Computed values

- ordered In0.75Ga0.25Te0.25Se0.5S0.25 (space group Cm): HSE06+D3(BJ) shear modulus (Hill average) 17.64 GPa, Young's modulus (Hill average) 44.43 GPa, highest zone-centre vibration of the computed cell 291.0 cm⁻¹, energy of mixing from In4TeSe2S and Ga4TeSe2S in the Cm structure 30.29 meV/atom, Poisson's ratio (Hill average) 0.259
- scheelite-type BaWO4 (space group I41/a): DFT (r2SCAN) shear modulus (Hill average) 26.24 GPa, Young's modulus (Hill average) 69.18 GPa, elastic constant C11 98.91 GPa, elastic constant C12 58.17 GPa, elastic constant C13 44.31 GPa, elastic constant C33 85.38 GPa
- Sc2Ir3Ga (space group R-3m): PET-OMat-S (machine-learned potential) shear modulus (Hill average) 73.95 GPa, Young's modulus (Hill average) 195.3 GPa, elastic constant C11 307.9 GPa, elastic constant C12 111.8 GPa, elastic constant C13 119.1 GPa, elastic constant C33 313.0 GPa
- Ti3W2Al (space group P4/mmm): PET-OMat-S (machine-learned potential) shear modulus (Hill average) 42.56 GPa, Young's modulus (Hill average) 116.6 GPa, elastic constant C11 194.2 GPa, elastic constant C12 142.0 GPa, elastic constant C13 117.8 GPa, elastic constant C33 199.7 GPa